DFT results

LDA on r2SCAN+rVV10 geometries gives a freestanding (001)-oriented Hf0.5Zr0.5O2 thin film 3 cation layers thick, cut from the ferroelectric orthorhombic Pca2_1 phase (polar axis c, Hf and Zr in alternate planes, with 1 × (F⁻ added on the positive face and O replaced by F on the negative face) per 26 Å² cell) (remark: not checked against measurements; the bare film is only metastable) an energy change ΔE on adding charges to the faces of the bare film by uptake of HF and loss of H2O (per pair, negative when favoured) of -4.177 eV.

HSE06 on r2SCAN+rVV10 geometries gives a free-standing (110) slab of tetragonal (P42/nmc) ZrO2 with 6 cation layers (indexed on a 3.6 × 3.6 × 5.2 Å cell, with 1 × (O replaced by 2 F) on each face per 26 Å² cell) (remark: not checked against measurements; the bare film is only metastable; it may have no barrier to the lower form; only metastable) a substitution energy per O replaced with 2 F, relative to the clean slab, with HF as reactant and H2O as by-product (negative if exothermic) of -2.503 eV and an IP − IP_bare (each from the bulk valence band edge and averaged over both faces) of 0.45 eV.

PBEsol on r2SCAN+rVV10 geometries predicts that a freestanding (111)-oriented cubic Fm-3m HfO2 thin film with a thickness of 5 cation layers (with 2 × (O replaced by 2 F) on each face per 44 Å² cell) (remark: not checked against measurements; the film left that phase as it relaxed, and what it became depends on the search; the bare film was held to its symmetry) has a substitution energy per O replaced with 2 F, relative to the clean slab, with HF as reactant and H2O as by-product (negative if exothermic) of -2.185 eV.